DFT results

Task: estimate the PBEsol result for hexagonal Ca2NI (P6_3/mmc, #194) (at 1 GPa) (remark: without LO-TO splitting).
Answer: top optical phonon 470 cm⁻¹

Q: What does PET-MAD-S 1.6 (machine-learned potential) give for beta-HfMo2O8 (+1% biaxial strain in the (001) plane) (remark: without LO-TO splitting)?
A: The top optical phonon is 976 cm⁻¹.

Q: What does HSE06 give for rocksalt PbSe (-1.2% uniaxial strain along [111]) (remark: without LO-TO splitting)?
A: The top optical phonon is 39 cm⁻¹.
When unstrained PbSe (NaCl type, Fm-3m) is measured, the zone-centre TO phonon is 44 cm⁻¹ (77 K).

Q: What does PBEsol give for trigonal In3GaB2As6 (P3m1, #156) (remark: without LO-TO splitting)?
A: The top optical phonon is 634 cm⁻¹.

Task: estimate the optB88-vdW result for tetragonal TiWGe (I4mm, #107) (remark: without LO-TO splitting).
Answer: top optical phonon 282 cm⁻¹

Task: estimate the rev-vdW-DF2 result for cubic Ca2AgGa (Fm-3m, #225) (remark: without LO-TO splitting).
Answer: top optical phonon 192 cm⁻¹

Task: estimate the PBEsol result for orthorhombic AlInGa2As3Sb (Amm2, #38) (remark: without LO-TO splitting).
Answer: top optical phonon 321 cm⁻¹

Q: What does r²SCAN give for RbLaS2 (P-3m1) (remark: without LO-TO splitting)?
A: The top optical phonon is 245 cm⁻¹.